First-principles data

* low-density amorphous InGaZnO₄ (5.53 g/cm³), O atom (neighbours Ga at 1.85 Å (which has 3 O), Ga at 1.86 Å (5 O), Zn at 2.00 Å (4 O); 2.99 Å from the defect) at an O vacancy (charge +1; the missing O was bonded to 1 In and 2 Ga; nearest metals Ga at 1.7 Å, In at 2.2 Å, Ga at 2.5 Å, Zn at 3.0 Å and Ga at 3.5 Å): HSE06 on r2SCAN geometries (remark: not checked against measurements; a learned potential made the glass; it may ionize in a larger cell; this form is never the stable one in HSE06) ¹⁷O isotropic hyperfine coupling constant -50.3 MHz, smallest-magnitude principal value of the ¹⁷O hyperfine tensor -39.3 MHz, intermediate-magnitude ¹⁷O A-tensor principal component -39.7 MHz, principal ¹⁷O hyperfine coupling constant of largest magnitude -71.9 MHz
* amorphous SiO2 with 4.1 Si-CH3 per nm², Cl atom (bonded to Al; one of 3 alike) of intact adsorbed AlCl3, coverage 0.69 per nm²: r2SCAN ΔSCF on r2SCAN+rVV10 geometries (remark: not checked against measurements; one small patch, and a learned potential made the glass) Cl 2p3/2 core-level shift with respect to Al-bound Cl in gaseous AlCl₃ -2.60 eV, initial-state Cl 2p3/2 chemical shift referenced to Al-bonded Cl in the free AlCl₃ molecule -1.84 eV, Cl 2p3/2 BE shift due to final-state effects, referenced to Cl bound to Al in AlCl₃ vapor -0.76 eV
* wurtzite AlN with Mg on 25% of the cation sites and Ta on 12.5% of the cation sites, (0001) film at 0% biaxial strain, one quasi-random Al30Mg12Ta6N48 cell, single domain: r²SCAN (remark: not checked against measurements) piezoelectric modulus e33 1.96 C/m², piezoelectric modulus e31 -0.53 C/m², piezoelectric modulus e15 -0.25 C/m², piezoelectric modulus e31,f of a laterally clamped film -1.45 C/m²
* monoclinic HfO₂, indium–vacancy complex (In(Hf)–V(O)), charge +1, on the O site with 3 Hf at 2.04 to 2.14 Å, atom: O with 2 Hf at 2.00 to 2.11 Å and 1 In at 2.15 Å, 2.2 Å from the defect: r²SCAN ground-state Bader charge of O -1.28 e, Bader charge difference Δq of O (defective minus pristine crystal) 0.01 e
* interstitial Co in porous organosilicate glass (SiCOH) (methyl:Si ratio 2:3), charge state 0, averaged over the lowest-energy site in each cell: r²SCAN (remark: the glass is a bond-switching model) electrons lost by Co according to Bader charge analysis 0.85 e, net spin moment 2.3 Bohr magnetons
* pristine ruthenium (0001) substrate, surface Ru atom (bonded to H and 9 Ru; level with the adsorbate-free surface's top heavy atom; one of 4 alike) beside reacted H2Se (split into Se (on Ru) and 2 × H (on Ru)), coverage 0.99 × 10¹⁴ cm⁻²: r2SCAN+rVV10 (remark: other products may be lower) internuclear distance of the ruthenium-hydrogen bond 1.91 Å, length of the shortest ruthenium–ruthenium bond 2.58 Å, length of the longest ruthenium–ruthenium bond 2.72 Å
* Ru at the Σ17 (530)[001] STGB in bcc Mo, X_Mo substitutional at the GB, distance to GB plane 1.9 Å, one X atom per 0.87 nm²: r²SCAN (remark: this method missed its lab check) E_seg relative to a substitutional site in bulk Mo (negative if bound) -0.51 eV
* bare Cu(100), ordered monolayer of the phosphonic acid C6H7O3P (R-PO(OH)2 → RPO3* + H2, R = phenyl): rev-vdW-DF2 (remark: this kind of calculation missed its lab check) packing density with the lowest energy per molecule among 3.94, 4.51 and 5.26 3.94 molecules/nm²
* dimerized Si(100) slab (2×1 reconstruction, one terminal H per dimer atom), band of the antisymmetric C-H stretch of CH3 bonded to Si (6 modes per cell) at the reacting site after the step Si-H* + SiMe3Cl → Si-SiMe3* + HCl, slab model with a cell area of 1.2 nm²: PBEsol (remark: the product may have lower forms) d_avg of the bonds involved in the stretching mode 1.104 Å
* interstitial O in a stack of amorphous HfO2 between Pt(111) electrodes, 1.9 Å from the electrode's outer plane at interface 2, 9.9×10¹³ per cm²: LAK (remark: one site in one model; includes a wider rearrangement of the stack; run without spin; only its sign was checked against measurements) electron Schottky barrier shift (positive if the effective work function rises) 0.49 eV
* isolated neutral Ti–Tl diatomic system, minimum-energy electronic state among those found: scalar-relativistic r2SCAN energy difference ΔE between the second-lowest and lowest electronic configurations found at a separation of 1.3 Å 0.58 eV, energy difference ΔE between the second-lowest and lowest electronic configurations found at a separation of 1.4 Å 0.62 eV, energy difference ΔE between the second-lowest and lowest electronic configurations found at a separation of 1.5 Å 0.33 eV, energy difference ΔE between the second-lowest and lowest electronic configurations found at a separation of 1.6 Å 0.02 eV, energy difference ΔE between the second-lowest and lowest electronic configurations found at a separation of 1.8 Å 0.07 eV, energy difference ΔE between the second-lowest and lowest electronic configurations found at a separation of 2 Å 0.33 eV
* CH₃C(C)O/Ir(111): rev-vdW-DF2 nearest surface Ir distance from adsorbate C 2.02 Å, longest C–C bond in the adsorbed species 1.51 Å, intramolecular C–H bond length of the adsorbed species 1.10 Å, intramolecular C–O bond length of the adsorbed species 1.22 Å
* one Na adatom on free-standing monolayer h-BN carrying a single Stone-Wales defect, adsorbed from above: r2SCAN+rVV10 (remark: the atom heals the defect) electrons lost by Na according to Bader charge analysis 0.11 e, Hirshfeld magnetic moment of Na 0.83 Bohr magnetons, net spin moment 1 Bohr magnetons, r_min(Na–N) 3.63 Å, r_min(Na–B) 3.86 Å